Computed values

Compound, Symmetry, Case, Functional, Remark, Result
C, "Fd-3m, no. 227", "S_{C}-S_{C}, charge -1, spin 1/2, about Cs symmetry, nucleus: C with 2 C at 1.48 Å and 2 S at 1.66 to 1.92 Å, 1.66 Å from the atom with the most spin, mean of 2 alike", DD-PBE0 on HSE06 geometries, -, isotropic ¹³C hyperfine coupling a 20.2 MHz; axial ¹³C hyperfine coupling b (A∥ = a + 2b) 11.1 MHz; net spin on the atom (in its Voronoi cell) 0.098 electrons
4H-SiC, -, "Ta_{Si}, 4H polytype, charge -1, spin 1, on the quasi-cubic site of Si, about C3v symmetry, nucleus: C with 3 Si at 1.86 Å and 1 Ta at 2.21 Å, 2.21 Å from the atom with the most spin", DD-PBE0 on HSE06 geometries, -, isotropic ¹³C hyperfine coupling a -11.8 MHz; axial ¹³C hyperfine coupling b (A∥ = a + 2b) -0.13 MHz; net spin on the atom (in its Voronoi cell) 0.046 electrons
m-ZrO2, -, "C_{O}-Ti_{Zr}, charge -1, spin 1/2, on the O site with 4 Zr at a mean 2.21 Å, about C1 symmetry, nucleus: C with 1 Ti at 1.99 Å and 3 Zr at 2.26 to 2.35 Å, part of the defect and with the most spin", DD-PBE0 on HSE06 geometries, this charge is never the stable one, isotropic ¹³C hyperfine coupling a 32.0 MHz; axial ¹³C hyperfine coupling b (A∥ = a + 2b) 56.4 MHz; net spin on the atom (in its Voronoi cell) 0.699 electrons
Si2N2O, "Cmc21, no. 36", "C_{N}-P_{Si}, charge -1, spin 1/2, about C1 symmetry, nucleus: C with 1 P at 1.71 Å and 2 Si at 1.77 Å, part of the defect, 1.71 Å from the atom with the most spin", HSE06, this charge is never the stable one, isotropic ¹³C hyperfine coupling a 6.65 MHz; axial ¹³C hyperfine coupling b (A∥ = a + 2b) 1.74 MHz; net spin on the atom (in its Voronoi cell) 0.017 electrons; net s spin on the atom (in its PAW sphere) 0.001 electrons; net p spin on the atom (in its PAW sphere) 0.005 electrons
sapphire (Al2O3), -, "C_{Al}-Zr_{Al}, charge +1, spin 1/2, about C3 symmetry, nucleus: C with 3 O at 1.39 Å, part of the defect and with the most spin", r2SCAN on HSE06 geometries, this charge is never the stable one; in a test radical the isotropic part was over 25% off the all-electron value, isotropic ¹³C hyperfine coupling a 550 MHz; axial ¹³C hyperfine coupling b (A∥ = a + 2b) 78.7 MHz
wurtzite AlN, "P63mc, no. 186", "C_{N}-C_{N}, charge -1, spin 1/2, about Cs symmetry, nucleus: C with 4 Al at 1.91 to 1.97 Å, part of the defect and with the most spin", PBEsol on HSE06 geometries, -, isotropic ¹³C hyperfine coupling a 31.4 MHz; axial ¹³C hyperfine coupling b (A∥ = a + 2b) 32.6 MHz; net spin on the atom (in its Voronoi cell) 0.351 electrons